Simulation summary

* B2 AlNi (Pm-3m), tungsten-for-aluminum substitution: RPBE (remark: not checked against measurements) isotropic elastic dipole (positive for lattice expansion) 4.4 eV
* amorphous In-Ga-Zn oxide (In:Ga:Zn = 3:1:1), O atom (bonded to 2 In and 1 Ga; 2.53 Å from the defect) at interstitial H (charge -1; as a hydroxyl; nearest metals Ga at 2.5 Å, In at 2.7 Å, In at 3.0 Å, In at 3.0 Å and In at 3.3 Å): DFT-r2SCAN (remark: such values missed their lab check; a learned potential made the glass; it may ionize in a larger cell; metals trap two of the electrons, and in HSE06 such forms are almost never as stable as charge +1; includes a lasting rearrangement of the glass; the sign means little, as η is near 1) nuclear quadrupole coupling constant C_Q of ¹⁷O 3.65 MHz, ηQ 0.97
* loss of one Cl atom from adsorbed MoOCl4 to the Mo(110) surface, leaving MoOCl3* and Cl*, at an oxygen precoverage of 5.3 atoms per nm², in-plane cell area 1.12 nm²: harmonic transition-state theory on RPBE//rev-vdW-DF2 (remark: the layer rearranges into a higher form than its reference, and a lower one may exist) common logarithm of the reaction probability per surface collision from the gas phase at 300 °C, layer blocking not included 0.0
* wurtzite AlN, interstitial hydrogen, charge 0, spin 1/2, about C3v symmetry, nucleus: Al with 4 N at 1.88 to 1.90 Å, 3.96 Å from the atom with the most spin, mean of 3 alike: r²SCAN on HSE06 geometries (remark: this charge is never the stable one; the isotropic part lacks core polarization) isotropic hyperfine parameter a for ²⁷Al 30.0 MHz, axial part b of the aluminum-27 hyperfine interaction (A∥ = A_iso + 2b) 2.80 MHz